Calculated properties

* amorphous SiO2 with 2.1 OSiMe3 and 2.1 OH per nm², surface O atom (bonded to H and Si; accepting an H bond from O, donating an H bond to O; 3.8 Å below the surface's top heavy atom): r2SCAN on r2SCAN+rVV10 geometries (remark: one small patch, and a learned potential made the glass; the surface is metastable, as it has a lower form) Bader atomic charge q(O) in the electronic ground state -1.45 e, Bader charge on O in the core-hole state, including the charge of the hole -0.86 e
* bare amorphous Al2O3, surface O atom (bonded to H and 2 Al; donating an H bond to F; 0.2 Å below the adsorbate-free surface's top heavy atom) beside reacted HF (split into F (on Al) and H (on O)), coverage 0.90 per nm²: r2SCAN on r2SCAN+rVV10 geometries (remark: one small patch, and a learned potential made the glass; other products may be lower) Bader atomic charge q(O) in the electronic ground state -1.53 e, Bader charge on O in the core-hole state, including the charge of the hole -0.90 e
* IGZO (InGaZnO4) [P2/m, #10], F–Li defect pair (F(O)–Li(Zn)), Ga and Zn ordered in rows, charge 0, on the O site with 1 Zn at 1.98 Å and 3 In at 2.15 to 2.17 Å, atom: O with 2 Ga at 1.87 Å, 1 Li at 1.97 Å and 1 Zn at 2.28 Å, 2.0 Å from the defect: DFT (r2SCAN) ground-state q_Bader(O) -1.32 e, shift in the QTAIM atomic charge of O from its value in the defect-free crystal -0.02 e
* m-hafnium oxide, Hg dopant on a Hf site, defect charge of -2: DFT (r2SCAN) ⟨q_Bader⟩ over 2 O atoms at 2.2 Å from the defect centre -1.22 e, Bader charge of one O atom 2.3 Å from the defect center -1.28 e, ⟨q_Bader⟩ over 2 O atoms at 2.4 Å from the defect centre -1.27 e, ⟨q_Bader⟩ over 2 O atoms at 2.5 Å from the defect centre -1.31 e, Bader charge of one Hf atom 3.3 Å from the defect center 2.63 e, ⟨q_Bader⟩ over 2 Hf atoms at 3.4 Å from the defect centre 2.65 e